{"formula": "Ti on 3-plane AlP on GaP(110)", "xc": "PBEsol", "midgap state density (log10) [per eV and cm²]": 13.14, "work per unit area to separate the interface into two free surfaces [J m-2]": 2.29}
{"formula": "Ir contact on GaP(110) with 3 monolayers of Si in between", "xc": "PBEsol", "midgap state density (log10) [per eV and cm²]": 13.23, "work per unit area to separate the interface into two free surfaces [J m-2]": 2.98}